{"compound": "Ni(tmeda)Cl2/(CH3)3CNH2 thermal ALD of Ni on Ni(111)", "system": "doses: 10 Pa for 2 s then 100 Pa for 10 s, with 5 s purges, tmeda: tetramethylethylenediamine", "method": "a mean-field microkinetic model on rev-vdW-DF2 (worse than guessing on published processes)", "remark": "this model missed its lab check; the model has no sink for the precursor's carbon, so any that stays limits growth; self-limited growth, with solid C favoured; not yet steady", "net Ni growth per cycle (400 °C) [atoms/nm²]": 0.15}